## stack of HfO$_{2}$ (monoclinic, (010) orientation) between TiN(001) electrodes with its oxygen content raised by 7.5 atoms/nm², H on O's site (2.0 Å into the monoclinic HfO2(010) from the electrode's outer plane; nearest its centre are H at 0.0 Å, O at 1.0 Å and O at 1.5 Å) in a stack
PBEsol on r²SCAN geometries results
remark: atoms' shifts narrowly missed their lab check; one small model of the interface; includes a wider rearrangement of the stack; atoms move off their sites
initial-state shift in the 1s binding energy of one oxygen atom caused by the defect centered 1.0 Å away: 0.61 eV
initial-state shift in the 1s binding energy of one oxygen atom caused by the defect centered 1.5 Å away: -0.64 eV
initial-state shift in the 1s binding energy of one oxygen atom caused by the defect centered 2.5 Å away: 0.20 eV
initial-state shift in the 1s binding energy of one nitrogen atom caused by the defect centered 2.5 Å away: 0.28 eV
initial-state shift in the 2p binding energy of one titanium atom caused by the defect centered 2.5 Å away: -0.04 eV
initial-state shift in the 2p binding energy of one titanium atom caused by the defect centered 2.7 Å away: 0.22 eV

## amorphous Al2O3 on bixbyite In2O3(001), O vacancy with 2 N in place of 2 O beside it (charge +4; 0.9 Å into the amorphous Al2O3 from the interface; nearest its centre are N at 0.9 Å, N at 1.1 Å and In at 2.3 Å) in a stack
PBEsol on HSE06 geometries results
remark: atoms' shifts narrowly missed their lab check; one small model of the interface; includes a wider rearrangement of the stack; atoms move off their sites
initial-state shift in the 1s binding energy of one oxygen atom caused by the defect centered 4.1 Å away: 1.02 eV
initial-state shift in the 1s binding energy of one oxygen atom caused by the defect centered 4.5 Å away: 0.91 eV

## amorphous HfO2 on monolayer MoS2, O dangling bond (backed by three Hf) (charge -1; 1.5 Å into the amorphous HfO2 from the interface; nearest its centre are O at 0.0 Å, Hf at 2.1 Å and Hf at 2.2 Å) in a stack
PBEsol on HSE06+D3(BJ) geometries results
remark: atoms' shifts narrowly missed their lab check; one small model of the interface
initial-state O 1s core-level shift (CLS) in binding energy due to the defect for a single atom at 2.6 Å from its centre (higher in value of 2 inequivalent sites there): -0.13 eV
initial-state shift in the 1s binding energy of one oxygen atom caused by the defect centered 2.7 Å away: -0.26 eV
initial-state shift in the 1s binding energy of one oxygen atom caused by the defect centered 3.0 Å away: -0.24 eV
initial-state shift in the 2p binding energy of one sulfur atom caused by the defect centered 3.2 Å away: -0.21 eV
initial-state shift in the 1s binding energy of one oxygen atom caused by the defect centered 3.4 Å away: -0.12 eV
initial-state shift in the 2p binding energy of one sulfur atom caused by the defect centered 3.8 Å away: -0.15 eV

## Al$_{2}$O$_{3}$ on a 4H-SiC(0001) substrate, interstitial H (charge +1; 4.0 Å into the amorphous Al2O3 from the interface at the Si face (0001) of 4H-SiC; nearest its centre are H at 0.0 Å, O at 1.0 Å and O at 2.2 Å) in a stack
PBEsol on HSE06 geometries results
remark: atoms' shifts narrowly missed their lab check; one small model of the interface
mean defect-induced chemical shift of the oxygen 1s binding energy (initial state, 2 atoms, lower-valued of 2 environments at 2.8 Å from the defect centre): 0.38 eV
initial-state O 1s core-level shift (CLS) in binding energy due to the defect for a single atom at 2.8 Å from its centre (higher in value of 2 inequivalent sites there): 0.50 eV
defect-induced O 1s core-level binding energy shift (initial-state approximation, single atom at 3.0 Å from the defect centre, lower-valued of 2 groups there): 0.39 eV
initial-state O 1s core-level shift (CLS) in binding energy due to the defect for a single atom at 3.0 Å from its centre (higher in value of 2 inequivalent sites there): 0.45 eV
defect-induced Al 2p core-level binding energy shift (initial-state approximation, single atom at 3.0 Å from the defect centre, lower-valued of 2 groups there): 0.38 eV
initial-state Al 2p core-level shift (CLS) in binding energy due to the defect for a single atom at 3.0 Å from its centre (higher in value of 2 inequivalent sites there): 0.47 eV

## orthorhombic Hf$_{0.5}$Zr$_{0.5}$O$_{2}$(100) film on an amorphous SiO$_{2}$ substrate, O vacancy with added 2 F (charge +2; 0.3 Å into the orthorhombic Hf0.5Zr0.5O2 from the interface; nearest its centre are F at 1.3 Å, Hf at 1.3 Å and O at 1.7 Å) in a stack
PBEsol on HSE06 geometries results
remark: atoms' shifts narrowly missed their lab check; one small model of the interface; the alloy is an ordered stand-in; the defect has rebonded away from its first site
initial-state O 1s core-level shift (CLS) in binding energy due to the defect for a single atom at 5.1 Å from its centre (higher in value of 2 inequivalent sites there): 0.41 eV

## amorphous HfO$_{2}$ film on amorphous In$_{3}$GaZn$_{2}$O$_{8}$, O vacancy (charge 0; 4.0 Å into the amorphous In3GaZn2O8 from the interface; nearest its centre are O at 1.5 Å, In at 2.0 Å and Zn at 2.1 Å) in a stack
PBEsol on HSE06 geometries results
remark: atoms' shifts narrowly missed their lab check; one small model of the interface; includes a wider rearrangement of the stack; atoms move off their sites; the defect has rebonded away from its first site
initial-state shift in the 1s binding energy of one oxygen atom caused by the defect centered 1.5 Å away: 0.83 eV
initial-state shift in the 3d binding energy of one indium atom caused by the defect centered 2.0 Å away: 0.00 eV
initial-state shift in the 2p binding energy of one zinc atom caused by the defect centered 2.1 Å away: 0.70 eV
defect-induced In 3d core-level binding energy shift (initial-state approximation, single atom at 2.1 Å from the defect centre, lower-valued of 2 groups there): 0.06 eV
initial-state In 3d core-level shift (CLS) in binding energy due to the defect for a single atom at 2.1 Å from its centre (higher in value of 2 inequivalent sites there): 0.16 eV
initial-state shift in the 1s binding energy of one oxygen atom caused by the defect centered 2.8 Å away: 0.09 eV

## amorphous HfO$_{2}$ film on amorphous SiO$_{2}$, O vacancy with added H (charge +3; 0.9 Å into the amorphous HfO2 from the interface; nearest its centre are H at 0.0 Å, O at 1.0 Å and Hf at 2.8 Å) in a stack
PBEsol on HSE06 geometries results
remark: atoms' shifts narrowly missed their lab check; one small model of the interface; includes a wider rearrangement of the stack; atoms move off their sites; the passivant doesn't stay bonded at the defect
defect-induced O 1s core-level binding energy shift (initial-state approximation, single atom at 3.7 Å from the defect centre, 3rd highest in value of 3 groups there): 0.52 eV
initial-state contribution to the defect-induced O 1s binding-energy shift ΔE$_{B}$ of an individual atom 3.7 Å from the defect center (algebraically 2nd highest of 3 distinct shifts at that distance): 0.71 eV
initial-state O 1s core-level shift (CLS) in binding energy due to the defect for a single atom at 3.7 Å from its centre (highest in value of 3 inequivalent sites there): 1.09 eV
initial-state shift in the 2p binding energy of one silicon atom caused by the defect centered 3.8 Å away: 1.53 eV

## Al2O3 on Ge(001), O vacancy (charge 0; 3.5 Å into the amorphous Al2O3 from the interface; nearest its centre are Al at 1.5 Å, Al at 1.7 Å and Al at 2.3 Å) in a stack
PBEsol on HSE06 geometries results
remark: atoms' shifts narrowly missed their lab check; one small model of the interface
initial-state shift in the 1s binding energy of one oxygen atom caused by the defect centered 2.7 Å away: 0.09 eV
initial-state contribution to the defect-induced O 1s binding-energy shift ΔE$_{B}$, averaged over 2 atoms at a distance of 2.8 Å from the defect center: 0.05 eV
initial-state shift in the 1s binding energy of one oxygen atom caused by the defect centered 2.9 Å away: -0.61 eV
initial-state shift in the 2p binding energy of one aluminum atom caused by the defect centered 3.0 Å away: 0.24 eV
initial-state shift in the 1s binding energy of one oxygen atom caused by the defect centered 3.1 Å away: -0.13 eV
initial-state shift in the 1s binding energy of one oxygen atom caused by the defect centered 3.2 Å away: -0.07 eV

## Hf$_{0.5}$Zr$_{0.5}$O$_{2}$/SiO$_{2}$/(001) Si heterostructure, O vacancy (charge +2; 2.8 Å into the amorphous Hf0.5Zr0.5O2 from the SiO2/Hf0.5Zr0.5O2 interface nearest the channel's lower face; nearest its centre are O at 0.2 Å, Zr at 2.1 Å and Hf at 2.2 Å) in a stack
PBEsol on HSE06 geometries results
remark: atoms' shifts narrowly missed their lab check; one small model of the interface; atoms move off their sites; the defect has rebonded away from its first site
initial-state shift in the 1s binding energy of one oxygen atom caused by the defect centered 3.4 Å away: 0.31 eV
initial-state shift in the 1s binding energy of one oxygen atom caused by the defect centered 3.6 Å away: 0.19 eV
initial-state shift in the 4f binding energy of one hafnium atom caused by the defect centered 3.7 Å away: 0.08 eV
initial-state shift in the 1s binding energy of one oxygen atom caused by the defect centered 3.9 Å away: 0.06 eV

## SiO$_{2}$ (nitrided) on SiC (4H polytype, polar planes), O vacancy (charge +2; 2.3 Å into the amorphous SiO2 from the interface at the C face (000-1) of 4H-SiC; nearest its centre are Si at 2.0 Å, O at 2.0 Å and O at 2.3 Å) in a stack
PBEsol on HSE06 geometries results
remark: atoms' shifts narrowly missed their lab check; one small model of the interface
initial-state shift in the 1s binding energy of one oxygen atom caused by the defect centered 3.5 Å away: 1.00 eV
initial-state shift in the 2p binding energy of one silicon atom caused by the defect centered 3.5 Å away: 1.17 eV
initial-state shift in the 1s binding energy of one nitrogen atom caused by the defect centered 3.7 Å away: 0.62 eV
initial-state shift in the 2p binding energy of one silicon atom caused by the defect centered 3.8 Å away: 0.71 eV
initial-state shift in the 1s binding energy of one oxygen atom caused by the defect centered 4.0 Å away: 1.06 eV

## amorphous ZrO$_{2}$ film on amorphous Al$_{2}$O$_{3}$, O vacancy (charge +2; 5.7 Å into the amorphous ZrO2 from the interface; nearest its centre are O at 0.8 Å, Zr at 1.8 Å and O at 2.0 Å) in a stack
PBEsol on HSE06 geometries results
remark: atoms' shifts narrowly missed their lab check; one small model of the interface; includes a wider rearrangement of the stack
initial-state shift in the 1s binding energy of one oxygen atom caused by the defect centered 3.5 Å away: 0.29 eV
defect-induced O 1s core-level binding energy shift (initial-state approximation, single atom at 3.7 Å from the defect centre, lower-valued of 2 groups there): 0.46 eV
initial-state O 1s core-level shift (CLS) in binding energy due to the defect for a single atom at 3.7 Å from its centre (higher in value of 2 inequivalent sites there): 0.76 eV
initial-state shift in the 1s binding energy of one oxygen atom caused by the defect centered 3.8 Å away: -0.49 eV
initial-state shift in the 1s binding energy of one oxygen atom caused by the defect centered 3.9 Å away: 0.25 eV

## amorphous HfO$_{2}$ film on amorphous In$_{2}$O$_{3}$, In vacancy with added 3 H (charge +2; 3.5 Å into the amorphous In2O3 from the interface; nearest its centre are H at 1.0 Å, O at 1.5 Å and H at 1.6 Å) in a stack
PBEsol on HSE06 geometries results
remark: atoms' shifts narrowly missed their lab check; one small model of the interface; includes a wider rearrangement of the stack
initial-state shift in the 1s binding energy of one oxygen atom caused by the defect centered 3.6 Å away: 0.03 eV
initial-state shift in the 1s binding energy of one oxygen atom caused by the defect centered 4.0 Å away: 0.35 eV
initial-state shift in the 1s binding energy of one oxygen atom caused by the defect centered 4.3 Å away: 0.07 eV
initial-state shift in the 3d binding energy of one indium atom caused by the defect centered 4.5 Å away: 0.21 eV
initial-state shift in the 1s binding energy of one oxygen atom caused by the defect centered 4.6 Å away: 0.01 eV
initial-state shift in the 3d binding energy of one indium atom caused by the defect centered 4.8 Å away: -0.11 eV

## Si(110) with an overlayer of SiO$_{2}$, Si dangling bond (backed by two O and one Si) with B in place of the Si (charge 0; 1.0 Å into the amorphous SiO2 from the interface; nearest its centre are B at 0.0 Å, O at 1.4 Å and O at 1.4 Å) in a stack
PBEsol on HSE06 geometries results
remark: atoms' shifts narrowly missed their lab check; one small model of the interface
defect-induced O 1s core-level binding energy shift (initial-state approximation, single atom at 1.4 Å from the defect centre, lower-valued of 2 groups there): 0.34 eV
initial-state O 1s core-level shift (CLS) in binding energy due to the defect for a single atom at 1.4 Å from its centre (higher in value of 2 inequivalent sites there): 0.42 eV
initial-state shift in the 2p binding energy of one silicon atom caused by the defect centered 2.1 Å away: 0.02 eV
initial-state contribution to the defect-induced Si 2p binding-energy shift ΔE$_{B}$, averaged over 2 atoms at a distance of 2.8 Å from the defect center: 0.17 eV
initial-state shift in the 1s binding energy of one oxygen atom caused by the defect centered 3.2 Å away: 0.02 eV
initial-state shift in the 1s binding energy of one oxygen atom caused by the defect centered 3.3 Å away: 0.06 eV

## amorphous HfO$_{2}$ film on amorphous InGaZnO$_{4}$, interstitial O (charge 0; 0.5 Å into the amorphous HfO2 from the interface; nearest its centre are O at 0.0 Å, O at 1.5 Å and Hf at 2.1 Å) in a stack
PBEsol on HSE06 geometries results
remark: atoms' shifts narrowly missed their lab check; one small model of the interface
initial-state shift in the 1s binding energy of one oxygen atom caused by the defect centered 2.8 Å away: -0.16 eV
initial-state shift in the 1s binding energy of one oxygen atom caused by the defect centered 2.9 Å away: -0.04 eV
initial-state shift in the 4f binding energy of one hafnium atom caused by the defect centered 3.0 Å away: -0.07 eV
initial-state shift in the 1s binding energy of one oxygen atom caused by the defect centered 3.0 Å away: -0.04 eV
initial-state shift in the 4f binding energy of one hafnium atom caused by the defect centered 3.1 Å away: -0.06 eV
initial-state shift in the 1s binding energy of one oxygen atom caused by the defect centered 3.1 Å away: -0.05 eV